compound  system  method  remark  smallest pseudocubic lattice constant [Å]  middle pseudocubic lattice parameter [Å]  longest pseudocubic lattice parameter [Å]
Lu-substituted m-phase HfO2 (P21/c) with a Lu cation fraction of 6.25% and a compensating O-vacancy fraction of 1.56%  0% biaxial strain relative to the polar phase's (111) plane, lowest-energy orientation for this phase, one Hf30Lu2O63 SQS cell  r2SCAN+rVV10  not checked against measurements; the monoclinic phase is strongly distorted  5.064  5.167  5.380
polar o-HfO2 with 12.5% of the cations replaced by Y and 3.12% of the O sites left vacant as compensation  -2% biaxial strain relative to the polar phase's (111) plane, lowest-energy orientation for this phase, one Hf28Y4O62 SQS cell  r2SCAN  not checked against measurements  5.058  5.095  5.211
polar orthorhombic (Pca21) ZrO2 with Zn on 3.12% of the cation sites and compensating vacancies on 1.56% of the O sites  clamped to the polar phase's (111) plane at +2% biaxial strain, in its own lowest orientation, one quasi-random Zr31ZnO63 cell  r2SCAN+rVV10  not checked against measurements  5.100  5.122  5.319
monoclinic (P21/c) Hf0.5Zr0.5O2 with Gd on 6.25% of the cation sites, Ge on 3.12% of the cation sites and compensating vacancies on 1.56% of the O sites  stress-free, one quasi-random Zr15Hf14Gd2GeO63 cell  HSE06  not checked against measurements  5.173  5.200  5.334
tetragonal polymorph of HfO2 (P42/nmc) with 9.38% of its cation sites taken by Sc and 9.38% by V  unstressed, disorder represented by a single Hf26Sc3V3O64 quasirandom cell  r2SCAN+rVV10  not checked against measurements; the tetragonal cell is distorted, and is tetragonal only on average  5.012  5.063  5.192
tetragonal (P42/nmc) phase of ZrO2 doped with Sc on 12.5% of cation sites, with 3.12% of the O sites vacant for charge compensation  +2% biaxial strain relative to the polar phase's (111) plane, lowest-energy orientation for this phase, one Zr28Sc4O62 SQS cell  LDA  not checked against measurements; the tetragonal cell is distorted, and is tetragonal only on average  5.058  5.074  5.128